DFT results

Pb3Se2Te (C2/m, #12), ordered variant in Immm / r²SCAN / ΔE vs. C2/c order 1.405 meV per atom